Computed values

According to r2SCAN+D3(BJ), the rhombohedral InScO(11-20) surface (space group R-3m, no. 166) (10.3 Å thick film) has a work function of 3.0 eV.

According to SCAN+rVV10, a neutral missing P atom (site 1 of 2) in rhombohedral ordered AlP0.4Sb0.6 (space group R3m, no. 160) (70 atoms per supercell, pure elements as reference) (remark: doubtful: it includes the strain energy of another functional's geometry) has a formation energy of 3.9 eV.

According to DFT-r2SCAN, the tetragonal Ru3Nb(100) surface (space group I4/mmm, no. 139) (3.8 Å thick film) has a surface energy γ of 2.8 J m⁻².

According to rVV10, trigonal Sn2ZrS6 (space group P-31m, no. 162) has a volume per atom of 24 Å^3/atom.